Within PBEsol+D3, an ultrathin sheet of BrClO2Tl2 in Pmm2 (1L) (remark: doubtful) is found to have an ionization potential of 7.21 eV.
Within HISS+SOC, the GaRh2Ta (110) surface in P4/mmm (4.1 Å thick film) (remark: doubtful) is found to have a work function Φ of 4.49 eV.
Within PBEsol, AlAs4GaIn2 in P-42m is found to have a calculated band gap Eg of 0.23 eV.
Au5Ni3 in Cmmm was studied in GAM, where its near-Fermi-level density of states (DOS, window half-width ≈ 0.4 eV) equals 1.358 states/eV per atom, its spin polarization around the Fermi energy equals -35.83 % and its max. atomic spin moment ms equals 0.242 μ_B.
Within BLYP, the (010) surface of Ir5RhAl6 in Cmmm (6.3 Å film) (remark: doubtful: it includes the strain energy of another functional's geometry) is found to have a surface energy γ of 1.34 J/m2.
Within BEEF-vdW, substitutional Hf on the Nb site (HfNb) (next to 1 C and 5 N) in C2N6Nb3Ti5 in Pm (1 in every 6 substituted) (remark: doubtful: it includes the strain energy of another functional's geometry) is found to have a ΔE_sub of -1.32 eV.
Within LC-ωPBE, a neutral missing Al atom (VAl) in Al2OTi6 in Fm-3m (periodic cell with 36 atoms) is found to have a calculated HOMO-LUMO gap of 0.000 eV and a max. atomic spin moment ms of 0.738 μ_B.
Within HSE06, the (11-20) surface of Cd4ZnSe5 in R3m (4.2 Å film) is found to have an electron affinity of 3.49 eV.
Within PBEsol, a (001) slab of LuVO4 (lutetium vanadate) (thickness t ≈ 8 Å (ordered-cell indices), Se substitution at the outermost O sites) is found to have a calculated band gap Eg of 0.00 eV.
the Co3Cu3Ni (010) surface in Imm2 (3.5 Å thick film) was studied in EAM (force field), where its surface energy γ equals 1.86 J/m2.
Substitutional Sb on the Bi site (SbBi) in Bi3La8SeTe4 in R-3m (1 in every 6 substituted) was studied in r²SCAN, where its lattice parameter a equals 9.203 Å, its lattice parameter c equals 22.55 Å, its avg. dopant–NN distance (6 neighbors) equals 3.213 Å and its relative change in volume per atom equals -0.290 %.
Substitutional Au on the Ti site (AuTi) in ilmenite-type nickel titanium trioxide (1 in every 8 substituted) was studied in LDA+U, where its total spin magnetic moment of the cell equals 15 μ_B and its max. atomic spin moment ms equals 1.690 μ_B.